Calculated properties

1. CaCs$_{2}$Cl$_{4}$ in I4/mmm: DFT-HSE06 calculated bandgap 6.37 eV
2. Ga$_{3}$RuSr$_{2}$ in P6$_{3}$/mmc: r2SCAN+rVV10 E$_{f}$ -0.42 eV atom⁻¹
3. CrTi$_{4}$N$_{5}$ in R$\bar{3}$m: DFT-r2SCAN near-Fermi-level density of states (DOS, window half-width ≈ 0.4 eV) 0.380 states/eV per atom, spin polarization ratio near the Fermi energy -7.55 %, largest local magnetic moment (spin contribution) 2.397 μB
4. Pd$_{3}$Pt$_{5}$ in R$\bar{3}$m, nickel on the palladium site (Ni$_{\mathrm{Pd}}$), 1 out of 12: DFT-PBEsol unit-cell parameter a 5.495 angstrom, unit-cell parameter c 13.50 angstrom, mean dopant–neighbour distance over the 12 closest atoms 2.716 angstrom, volumetric strain based on volume per atom -0.664 %